Calculated properties

- Ba2H2S (space group P-3m1): WC B_0 40 GPa
- Cu4LiNi7 (space group Pmm2): MACE-MPA-0 (machine-learned potential) B_0 145 GPa